Calculated properties

Q: What does DFT (PBEsol) give for randomly placed Cl atoms on Mo sites in molybdenum (#229) (defect-to-lattice-site ratio 12.0:100) (remark: many defects may have changed form on relaxing)?
A: The typical Cl–Cl nearest-neighbor distance is 2.87 Å, the typical dNN(Cl→Mo) is 2.39 Å and the typical Mo–Mo nearest-neighbor distance is 2.64 Å.